DFT results

Ca$_{2}$Cu$_{2}$HP$_{2}$ in No. 187
functional: isotropic Eliashberg theory in PBEsol
superconducting transition temperature from isotropic Eliashberg theory: 0.0 K